At the r²SCAN with half a core hole level, an O atom (neighbours Ga at 1.84 Å (which has 4 O), Zn at 2.02 Å (4 O), In at 2.18 Å (5 O), Zn at 2.20 Å (5 O)) in InGaZnO4 (amorphous, quench rate = 3 K/ps) (undefected host, quenched structure no. 5, broadening width 1 eV, energies corrected to reproduce the experimental peak in ZnO) (remark: such values missed their lab check; a learned potential made the glass) shows an onset of the O K-edge absorption (where the cross-section reaches 0.25 Mb) of 531.76 eV, a centroid of the O K-edge absorption (over 528 to 548 eV) of 538.74 eV, a peak energy of the O K-edge absorption (1st of 2 peaks) of 535.7 eV and a peak energy of the O K-edge absorption (2nd of 2 peaks) of 540.2 eV.
According to LAK with a full core hole on r²SCAN geometries, an O atom (neighbours Ga at 1.85 Å (which has 5 O), Ga at 1.86 Å (5 O), Zn at 1.87 Å (4 O)) in amorphous Ga-Zn oxide (Ga:Zn = 2:1) (defect-free, quenched sample 2, 1 eV broadening, energy scale calibrated to ZnO's measured peak) (remark: such values missed their lab check; a learned potential made the glass) has an onset of the O K-edge absorption (where the cross-section reaches 0.25 Mb) of 532.62 eV, a centroid of the O K-edge absorption (over 528 to 548 eV) of 539.08 eV, a peak energy of the O K-edge absorption (1st of 3 peaks) of 535.3 eV, a peak energy of the O K-edge absorption (2nd of 3 peaks) of 542.7 eV and a peak energy of the O K-edge absorption (3rd of 3 peaks) of 546.9 eV.